Simulation summary

Formula & Space group & System & Method & Remark & Result & measured \\
\hline
LaAl$_{2}$Si$_{2}$ & P-3m1 & - & DFT (r2SCAN) & - & volume 21.8 Å³ per atom & - \\
hexafluoroethane (C$_{2}$F$_{6}$) & C2/m & - & rev-vdW-DF2 & - & magnetic moment 0.00 μB per atom & - \\
CdZn3S4 & P-43m & - & DFT (r2SCAN) & - & lattice thermal conductivity in its best direction at 300 K by the Boltzmann equation in r2SCAN 14.98 W/(m K) & - \\
MgBeSn$_{2}$As$_{4}$ & I-4 & - & an independent-particle absorption spectrum (r2SCAN+rVV10, shifted to G0W0's gap) & - & photon energy at which absorption reaches 1 per μm 1.48 eV; long-wave birefringence by independent particles 0.048; spread of the onset of absorption between polarisations 0.10 eV; long-wave refractive index by independent particles 3.20; electronic permittivity by independent particles 10.23; theoretical height of the onset of absorption above the band gap 0.07 eV & - \\
ErZnAsO & P4/nmm & - & r2SCAN+rVV10 & - & lattice thermal conductivity along a at 300 K by the Boltzmann equation in r2SCAN 7.61 W/(m K); lattice thermal conductivity along b at 300 K by the Boltzmann equation in r2SCAN 7.61 W/(m K); lattice thermal conductivity along c at 300 K by the Boltzmann equation in r2SCAN 3.02 W/(m K); free path beyond which half of the heat is carried at 300 K by the Boltzmann equation in r2SCAN 19.9 nm; mean lattice thermal conductivity with one isotope of each element at 300 K by the Boltzmann equation in r2SCAN 6.13 W/(m K); share of the heat-carrying phonons' scattering that is by four-phonon collisions at 300 K by the Boltzmann equation in r2SCAN 7.9 % & - \\
2H-WSe2 & P63/mmc & - & r2SCAN+D4 & - & shear modulus 36 GPa; Young's modulus 87 GPa & WSe2 (P63/mmc): Young's modulus 258.6 GPa (monolayer) \\
Y8C3N & R-3m & - & DFT (r2SCAN) & - & density 4.67 g/cm³; energy above competing phases 12 meV/atom; cohesive energy 5.68 eV/atom; states at Fermi level 0.49 per eV per atom & - \\
α-sodium metavanadate & C2/c & element: O, site: O3 & BSE on r2SCAN & - & depth of the O K edge's first peak under the conduction band by the Bethe-Salpeter equation 1.9 eV; linear dichroism of the O K edge 2.58 Mb & - \\
Ti$_{4}$SiN$_{2}$ & Cmcm & - & DFT (r2SCAN) & - & bulk modulus 206 GPa & - \\
Na$_{2}$MgGeO$_{4}$ & Pc & - & DFT (r2SCAN) & - & electronic permittivity by r2SCAN 2.59 & - \\
LaMgAl3 & I4mm & - & DFT (r2SCAN) & - & bulk modulus 61 GPa & - \\
tetragonal barium peroxide & - & - & r2SCAN0 & - & formation energy -2.07 eV per atom & formation enthalpy -634.3 kJ/mol (single crystal, 298 K) \\
BaNd$_{2}$NiO$_{5}$ & Immm & - & r2SCAN+U & without scattering by spins & lattice thermal conductivity along a at 300 K by the Boltzmann equation in r2SCAN+U 3.03 W/(m K); lattice thermal conductivity along b at 300 K by the Boltzmann equation in r2SCAN+U 1.80 W/(m K); lattice thermal conductivity along c at 300 K by the Boltzmann equation in r2SCAN+U 1.41 W/(m K); lattice thermal conductivity in its best direction at 300 K by the Boltzmann equation in r2SCAN+U 3.03 W/(m K); mean lattice thermal conductivity with one isotope of each element at 300 K by the Boltzmann equation in r2SCAN+U 2.09 W/(m K) & - \\
Pb$_{2}$OSe & P2$_{1}$/m & - & DD-r2SCANH with spin-orbit coupling & - & excess of the least direct gap over the band gap by DD-r2SCANH 0.00 eV & - \\
ilmenite-type LiNbO3 & R-3 & - & DFT (r2SCAN) & - & formation energy -2.77 eV per atom & LiNbO3 (R3c): formation enthalpy -1338 kJ/mol \\
Th$_{2}$Pt$_{3}$Al$_{5}$ & Cmc2$_{1}$ & - & DFT (r2SCAN) & - & volume 19.1 Å³ per atom & - \\